| Crystal | Space group | Case | Theory | Remark | Result |
|---|---|---|---|---|---|
| Cl-atom loss on electron ionization of gaseous Ta(SiH<sub>3</sub>)Cl<sub>4</sub> (products: Ta(SiH<sub>3</sub>)Cl<sub>3</sub>⁺ + Cl + 2 e⁻) | - | - | B2GP-PLYP-D3(BJ)//ωB97X-D3(BJ) | not checked against measurements | thermochemical threshold energy at 0 K 10.98 eV |
| the reaction NH* + O* → OH* + N* on Ru(0001) | - | - | rev-vdW-DF2 | - | N-H distance in the transition state (breaking bond) 1.30 Å; H-O distance in the transition state (forming bond) 1.30 Å; magnitude of the transition state's imaginary frequency (rigid slab) 1657 cm-1; net Bader charge on the adsorbate in the transition state -1.40 e; zero-point correction to the forward barrier -0.15 eV |
| host-network oxygen near the interface of a-InGaZn<sub>4</sub>O<sub>7</sub> covered by a-Al<sub>2</sub>O<sub>3</sub> | - | 5.1 Å into the amorphous Al2O3 from interface 2, total charge +1, reaction: O-H → H on another O, sought towards the channel's middle | HSE06 + transition-state theory with a kT/h prefactor | one path at one site in one model; not checked against measurements | log10 of the zero-point-corrected forward rate per second (at 125 °C) -6.0; log10 of the zero-point-corrected forward rate per second (at 400 °C) 1.9 |
| α-cristobalite SiO<sub>2</sub> cut along the (101) plane and hydroxylated to 4.9 Q³ Si–OH groups per nm² | - | etch step (*O)3Si(SH) + HF(g) + H2O(g) → (*O)2SiF(SH) + *OH + H2O(g) (HF breaking the Si-O back bond, with H2O as the proton's relay), computational cell spanning 1.63 nm² in the surface plane | transition-state theory on HSE06-D3(BJ)//r2SCAN+rVV10 | r2SCAN+rVV10 missed its lab check on barriers; the products lie above the transition state | log10 of the rate constant of crossing the barrier in s⁻¹ (from the adsorbed state, 25 °C) -13.5; log10 of the rate constant of crossing the barrier in s⁻¹ (from the adsorbed state, 250 °C) -2.1; log10 of the rate constant of crossing the barrier in s⁻¹ (from the adsorbed state, 600 °C) 4.0 |
| non-crystalline In–Ga–Zn oxide with [In]:[Ga]:[Zn] = 1:2:1 | - | Zn atom (bonded to 4 O; 3.59 Å from the defect) at an O vacancy holding one H (charge +1; as H on metal; the missing O was bonded to 3 Ga; nearest metals Ga at 1.9 Å, Ga at 2.3 Å, Ga at 2.3 Å, Zn at 2.5 Å and Ga at 3.4 Å) | LAK on r2SCAN geometries | such values missed their lab check; a learned potential made the glass | quadrupole coupling C_Q of ⁶⁷Zn 33.6 MHz |
| wurtzite GaN with Y on 33.3% of the cation sites | - | (0001) film at -2% biaxial strain, one quasi-random Ga32Y16N48 cell, uniform polarization reversal through the layered hexagonal structure | HSE06 on r2SCAN+rVV10 geometries | not checked against measurements | switching barrier 395.0 meV per formula unit |
| the reaction Ti(C6H6)* → Ti(cyclo[CCHCHCHCHCH])* + H* on Si-terminated C49-TiSi2(021) (axes a < c < b) | - | - | harmonic transition-state theory on rev-vdW-DF2 | this method missed its lab check on barriers | log10 of the forward rate constant in s⁻¹ (200 °C) -6.8; log10 of the forward rate constant in s⁻¹ (300 °C) -3.5; log10 of the forward rate constant in s⁻¹ (400 °C) -1.1; log10 of the backward rate constant in s⁻¹ (300 °C, per site at unit coverages) -0.4 |
| aqueous GeH<sub>2</sub>(SiH<sub>3</sub>)-OH + HCl reaction (Ge–O cleavage, SiGe cluster model) | - | explicit solvation by 3 extra waters, 1 molar etchant in preassociated form, associative channel | ωB97M-V/SMD//B3LYP-D4 | this method missed its lab check | gas-phase electronic part of the Gibbs energy barrier at 25 °C -24.4 kJ/mol; continuum solvation part of the Gibbs energy barrier at 25 °C -1.6 kJ/mol; zero-point part of the Gibbs energy barrier at 25 °C 0.5 kJ/mol; thermal enthalpy part of the Gibbs energy barrier at 25 °C 1.2 kJ/mol; entropic (-TΔS) part of the Gibbs energy barrier at 25 °C 48.0 kJ/mol |
| clean alpha-Al<sub>2</sub>O<sub>3</sub> (0001) | - | ordered monolayer of the phosphonic acid C12H11O3P (R-PO(OH)2 → RPO3H* + H*, R = biphenyl-4-yl, H* on a surface anion), surface density 3.41 molecules per nm², 2 in each cell | BEEF-vdW on rev-vdW-DF2 geometries | this kind of calculation missed its lab check; such changes were mostly too negative; protons moved, so the layer isn't quite the equation's product; includes a rearrangement of the surface | change in work function on coating (the step in the vacuum level, with no band bending) -1.12 eV |
| polar o-HfO<sub>2</sub> with 3.12% of the cations replaced by Sr and 1.56% of the O sites left vacant as compensation | - | coherently strained (111) film, -2% biaxial, disorder represented by one Hf<sub>31</sub>SrO<sub>63</sub> quasirandom cell, single ferroelectric domain, 1-axis long, 3-axis parallel to the fluorite-referenced polarization | r2SCAN+rVV10 | - | clamped-ion piezoelectric constant e33 0.57 C/m²; internal-strain part of the piezoelectric constant e33 -2.42 C/m²; clamped-ion elastic constant C33 463 GPa |
| clean Ni(111) surface with adsorbed C6H5NH2 | - | intact molecule, surface coverage 1.20 nm^-2 | r2SCAN+rVV10 | - | net Bader charge on the adsorbate -0.36 e; work function change on adsorption -1.72 eV; magnitude of the adsorbate's Hirshfeld spin moment 0.15 μB |
| bare iridium(111) | - | reaction Ru(tmm)(CO)3 → C7H5O3Ru* + H* (by C-H scission; Ru(tmm)(CO)3 = tricarbonyl(trimethylenemethane)ruthenium), cell footprint 1.02 nm², gas pressure set to 10 Pa | transition-state theory on rev-vdW-DF2//r2SCAN+rVV10 | this method missed its lab check on sticking probabilities; the adsorbed molecule has a nearly broken bond; with estimated vibrations | Arrhenius activation energy of the reaction from the adsorbed state (250 °C) 0.59 eV; log10 of the rate constant of the reaction from the adsorbed state in s⁻¹ (250 °C) 7.3 |
| O at an interstitial site in amorphous InGaZnO<sub>4</sub> formed by cooling at 3 K/ps | - | charge 0, as a peroxide ion, with O bonded to Ga at 1.92 Å, In at 2.22 Å, and O bonded to Ga at 1.94 Å, In at 2.14 Å | DFT (r2SCAN) | a learned potential made the glass | O-O bond length 1.449 Å; highest harmonic wavenumber of the defect's atoms, with the host held 956 cm-1; mean Bader charge of that O -0.70 e |
| amorphous In-Ga oxide (In:Ga = 1:1) | - | Ga atom (bonded to 5 O; 3.26 Å from the defect) at an O vacancy (charge 0; the missing O was bonded to 2 In and 1 Ga; nearest metals In at 1.8 Å, In at 2.3 Å, Ga at 3.0 Å, Ga at 3.1 Å and Ga at 3.3 Å) | DFT (r2SCAN) | such values missed their lab check; a learned potential made the glass | quadrupole coupling C_Q of ⁷¹Ga 19.1 MHz; field-gradient asymmetry η 0.55 |
| the gas-phase dissociative electron attachment e⁻ + ZnMePh → ZnMe + Ph⁻ | - | - | ωB97M-V//ωB97X-D3(BJ) | not checked against measurements | thermochemical threshold energy at 0 K 2.44 eV |
| He–Be pair (neutral atoms, isolated) | - | lowest state found, E(AB) − E(A) − E(B) | scalar-relativistic MP2 | not checked against measurements | interaction energy (0.6 Å apart) 24.97 eV; interaction energy (0.7 Å apart) 15.18 eV; interaction energy (0.8 Å apart) 9.596 eV; interaction energy (0.9 Å apart) 6.375 eV; interaction energy (1 Å apart) 4.492 eV; interaction energy (1.1 Å apart) 3.364 eV |
| CHC(ads) on tetragonal WSi<sub>2</sub>(112), Si termination | - | 1.24 nm² of surface per periodic cell | optB88-vdW//rev-vdW-DF2 | not checked against measurements; the surface itself rearranges; a forced packing, past saturation | mean formation energy per adsorbate (13.7 per nm², against CH4(g) and H2(g)) 3.79 eV; mean formation energy per adsorbate (14.5 per nm², against CH4(g) and H2(g)) 4.02 eV |
| adsorbate-free (111) surface of CoSi<sub>2</sub> with Si/Co/Si as its top three atomic layers | - | surface Co atom (bonded to 7 Si, and to W of the adsorbate; 0.6 Å below the adsorbate-free surface's top heavy atom) beside reacted W(CO)6 (split into C5O5W (on Co and Si) and CO (on Co)), surface concentration Γ = 0.91 nm⁻² | r2SCAN ΔSCF on r2SCAN+rVV10 geometries | its lab check passed, but had no case like this; its calibration, in a metal, may not carry over; other products may be lower | core-level Co 2p3/2 binding energy (from the Fermi level, calibrated to one measured line) 778.38 eV |
| wurtzite GaN | No. 186 | Ni-on-Ga substitution, charge -1, spin 1, about C1 symmetry, nucleus: Ni with 4 N at 2.01 to 2.03 Å, part of the defect and with the most spin | hybrid DFT (HSE06) | - | net spin on the atom (in its Voronoi cell) 1.729 electrons; net s spin on the atom (in its PAW sphere) 0.007 electrons; net p spin on the atom (in its PAW sphere) 0.025 electrons; net d spin on the atom (in its PAW sphere) 1.631 electrons |
| gaseous Cu(OMe)2⁻ | - | singlet, anion of: dimethoxocopper | ωB97X-D3(BJ) | - | zero-point energy 2.183 eV |
| CH<sub>3</sub>CHOH(a) → CH<sub>3</sub>CHO(a) + H(a) on the Rh(111) facet | - | - | r2SCAN+rVV10//rev-vdW-DF2 | not checked against measurements; the slab's lower magnetic state isn't used | reaction energy (each species adsorbed separately) -0.34 eV |
| fivefold site of GaF<sub>3</sub>(01-12) | - | reaction Ga* + F* + Si(CH3)3(OCH3)(g) → Ga(OCH3)* + SiF(CH3)3(g) at a top Ga atom (originally bonded to 5 F), simulation cell with a 2.01 nm² cross-section parallel to the surface | rev-vdW-DF2//r2SCAN+rVV10 | not checked against measurements | reaction energy of the ligand's uptake -0.78 eV |
| Al(N(CH3)2)(CH3) adsorbed on Mo(321) | - | - | optB88-vdW//rev-vdW-DF2 | the same calculation in rev-vdW-DF2 missed its lab check | formation energy (against Al(s), CH4(g), NH3(g) and H2(g)) -0.57 eV |
| gas-phase ion-pair formation e⁻ + CoMe(CO) → Co(CO)⁺ + CH3⁻ + e⁻ | - | - | ωB97M-V//ωB97X-D3(BJ) | not checked against measurements | thermochemical threshold energy at 0 K 9.37 eV |
| amorphous Si3N4 with 4.3 NH2 and 4.3 NH per nm² | - | reaction [C2H3O2]* + Hf(NO3)4 → NO3* + [C2H3O2]Hf(NO3)3 at a full inhibitor layer of acetic acid (bound by AcOH + NH2* → C2H3O2* + NH3; 4.3 per nm²), less one molecule per cell,, 1.16 nm² cell | r2SCAN+rVV10 | not checked against measurements; from a constrained structure, not a true saddle; its edge-sharing tetrahedra may be unusually reactive; one patch of a glass that a learned potential made; the slab has a lower form | transition-state energy (relative to the separated reactants) 0.72 eV; activation barrier (from the adsorbed state) 2.20 eV |
| a Si dangling bond (backed by three O) near the interface of SiO2 on Si(001) (model 3) | - | 3.6 Å into the amorphous SiO2 from interface 2, total charge 0, reaction: Si-H + HF → Si-F + H2 | r2SCAN+rVV10 | one path at one site in one model; not checked against measurements | energy of the initial state relative to the neutral passivated site alone and HF in the gas -0.59 eV; energy of the final state relative to the neutral passivated site alone and HF in the gas -1.54 eV; reaction energy from separated reactants to separated products -1.52 eV |
| H in place of O at the 180° domain wall on (100) in polar orthorhombic (Pca21) HfO2 | - | with the tetragonal pattern reversed and the polar layers in register, charge +1, defect at (0.25, 0.75, 0.25) of the non-polar parent's cell, 3-fold O site, one defect per 51 Å² of wall | r2SCAN+rVV10 | not checked against measurements; the wall slides freely from some places; uncorrected for its images' field, which can attract the wall | binding energy to the wall (positive if they attract) 0.411 eV |
| reaction N(CH<sub>3</sub>)<sub>2</sub>* + NH<sub>3</sub>* → HN(CH<sub>3</sub>)<sub>2</sub>* + NH<sub>2</sub>* on the N/Ti-terminated TiN(100) surface | - | - | rev-vdW-DF2 | - | N-H distance in the transition state (breaking bond) 1.31 Å; N-H distance in the transition state (forming bond) 1.30 Å; magnitude of the transition state's imaginary frequency (rigid slab) 981 cm-1; net Bader charge on the adsorbate in the transition state -0.60 e; zero-point correction to the forward barrier -0.09 eV |
| an O vacancy near the interface of amorphous ZrO2 on amorphous SiO2 | - | 0.3 Å into the amorphous ZrO2 from interface 1, total charge +2, reaction: H in the O vacancy + H on a nearby anion → the vacancy + H2 | r2SCAN + transition-state theory with a kT/h prefactor | one path at one site in one model; not checked against measurements | log10 of the zero-point-corrected reverse rate per second (at 125 °C) -7.7; log10 of the zero-point-corrected reverse rate per second (at 400 °C) 1.0 |
| reaction Al(N(CH3)2)2(Cp)* → Al(N(CH3)2)(Cp)* + N(CH3)2* on Al-terminated RuAl(100) | - | - | RPBE//rev-vdW-DF2 | - | activation barrier from the adsorbed reactant 0.71 eV; energy of the transition state relative to the gas-phase reactant -0.34 eV |
| gas-phase dissociation GaF3(OMe2) → GaF2(OMe2) + F | - | - | PBE0-D3(BJ)//ωB97X-D3(BJ) | not checked against measurements | bond dissociation energy at 0 K 5.40 eV |
| reaction NiCp(NO)(g) + 4 SiH3Cl(g) → NiSi2(s) + 2 SiCl2(g) + 2 C2H2(g) + CO(g) + 5 H2(g) + NH3(g) | - | - | optB88-vdW//rev-vdW-DF2 | this method missed its lab check, putting depositions too far uphill | electronic reaction energy 3.89 eV; reaction free energy with each gas at 1 bar (200 °C) -0.32 eV; reaction free energy with each gas at 1 bar (300 °C) -1.13 eV; reaction free energy with each gas at 1 bar (400 °C) -1.95 eV |